At the r²SCAN level, Sb3Ta/ZrO2 (remark: a learned potential made the glass) shows a work function of the metal surface exposed by separating the interface of 4.41 eV and an unrelaxed W_sep of 0.378 J/m^2.
At the r²SCAN+rVV10 with HSE06 band edges level, a La2Si2O7(001)/AlO2H(100) heterostructure shows a VBM of La2Si2O7 relative to AlO2H of -0.0184 eV and a CBM of La2Si2O7 relative to AlO2H of -0.921 eV.
At the r²SCAN+rVV10 with HSE06 band edges level, a ZnSiN2(100)/AlGaN2(010) [wurtzite (10-10)] heterostructure shows a VBM of ZnSiN2 relative to AlGaN2 of 0.0943 eV and a CBM of ZnSiN2 relative to AlGaN2 of 0.585 eV.
At the r²SCAN+rVV10 level, P63mc MoN(10-10) on Pm-3m Ti3InN(100) shows a work of separation of 4.20 J/m^2, a shortest nearest-neighbour distance across the interface of 1.87 Å and a Φ(MoN) − Φ(Ti3InN) of 0.553 eV.
According to HSE06 + SOC, the junction between In0.5Ga0.5As0.9375P0.0625 and InxAl1−xAs (x = 0.4375) on InP(001) has a CBM of In0.4375Al0.5625As relative to In0.5Ga0.5As0.9375P0.0625 of 0.563 eV, a VBM of In0.5Ga0.5As0.9375P0.0625 relative to In0.4375Al0.5625As of 0.267 eV, a theoretical band gap E_g of In0.5Ga0.5As0.9375P0.0625 of 0.698 eV and a theoretical band gap E_g of In0.4375Al0.5625As of 1.53 eV.
According to r²SCAN+rVV10 with HSE06 band edges, a CdO(100)/Zn3Mo2O9(001) heterostructure has a VBM of CdO relative to Zn3Mo2O9 of 0.647 eV and a CBM of CdO relative to Zn3Mo2O9 of -2.88 eV.
According to r²SCAN+rVV10 with HSE06 band edges, a film of Ti2AlC(0001) on CuBSe2(101) (remark: this method failed a lab check: a barrier's change between two metals on one substrate) has an n-type SBH of 1.25 eV and a p-type SBH of 1.09 eV.
According to r²SCAN+rVV10, P63/mcm Sc5Si3(0001) on Fm-3m ThO2(111) (remark: this method failed a lab check: work of separation) has a work of separation of 1.45 J/m^2.